Calculated properties

Compound, Case, Functional, Remark, (+4/+1) charge transition level above the VBM of amorphous InGa₃Zn₂O₈ [eV]
N on O's site near the interface of amorphous HfO2 on amorphous InGa3Zn2O8, "2.3 Å into the amorphous InGa3Zn2O8 from interface 1, at a site bonded to 2 Ga + 1 In", TASK, one site in one model; includes a wider rearrangement of the stack; not converged with the cell's size; its depth differs with its charge; the same calculation in HSE06 missed its lab check, 1.40